First-principles data

compound	symmetry	method	result
BaEuAl4O8	Imm2	r2SCAN meta-GGA	magnetization M 0.50 μB per atom
Ba2Pb2YCu3O8	P222_1	r2SCAN+U	EFG Vzz (Ba) 2.47 ×10²¹ V/m²; electric field gradient asymmetry η at the barium nucleus 0.65; absolute value of eQV_zz/h at the barium nucleus 14.1 MHz; highest nuclear quadrupole resonance frequency of barium 7.51 MHz; EFG Vzz (Pb) -46.0 ×10²¹ V/m²; electric field gradient asymmetry η at the lead nucleus 0.76
ThBrCl3	Cmcm	r2SCAN+rVV10 shifted to the HSE06 gap	refractive index in the long-wavelength limit 1.86; optical permittivity ε_opt 3.46; index of refraction n for 589 nm light 1.91; long-wavelength birefringence 0.147; birefringence at a wavelength of 589 nm 0.170; Vd 25
Fr3(HSeO4)(SeO4)	Cm	r2SCAN meta-GGA	average volume per atom 20.7 Å³/atom
TlVW2O8	P-3m1	r2SCAN+U	formation energy from the elements -2.12 eV/atom
SrPt3Rh4O12	Im-3	r2SCAN meta-GGA	average Bader volume per Sr atom 14.5 Å^3; average Bader volume per Pt atom 14.6 Å^3; average Bader volume per Rh atom 11.2 Å^3; average Bader volume per O atom 9.7 Å^3
La8RuRh3	C222	r2SCAN meta-GGA	average Bader volume per La atom 33.7 Å^3; average Bader volume per Ru atom 30.5 Å^3; average Bader volume per Rh atom 32.4 Å^3
C4H4CdCl2N6	C2/c	r2SCAN+rVV10	number of electrons in occupied 4d states per Cd atom 10; occupied Cd 4d band center relative to the valence band maximum -6.35 eV; number of electrons in occupied 2p states per C atom 2.5; occupied C 2p band center relative to the valence band maximum -5.81 eV; number of electrons in occupied 2p states per N atom 3.2; occupied N 2p band center relative to the valence band maximum -4.45 eV